DFT results

DFT (PBE) predicts that BC2P (No. 17) (-3.6% uniaxial strain along [100], other dimensions held) has a calculated band gap of 0.8 eV.

DFT (PBE) gives Sc3AlO6 (No. 146) a calculated band gap of 4.3 eV.